First-principles data

formula; space group; case; method; HSE06 conduction-band effective mass in the light-mass direction [mₑ]; largest principal electron effective mass (HSE06) [mₑ]; assured electron DOS mass mde calculated with the HSE06 hybrid functional [mₑ]; HSE06 Fermi surface complexity factor for electrons; assured n-type complexity factor calculated with the HSE06 hybrid functional; minimum vertical separation between the two lowest conduction bands near the CBM (HSE06) [eV]
Ti4SrBa3O12; I4mm; carriers: electrons; HSE; 0.46; 8.87; 1.15; 2.3; 2.3; 0.35
MgBe2S3; Cc; carriers: electrons; HSE; 0.34; 0.55; 0.40; 1; 1; 1.94
Y2CaO4; Pnma; carriers: both; HSE; 0.67; 1.34; 0.92; 1; 1; 0.39